Simulation summary

With PBE, we obtain for tetragonal LaAlSi (I41md) a volume of 23 Å³ per atom.
With PET-OMat-S (machine-learned potential), we obtain for GdCuInO4 (I4mm) a volume of 12 Å³ per atom.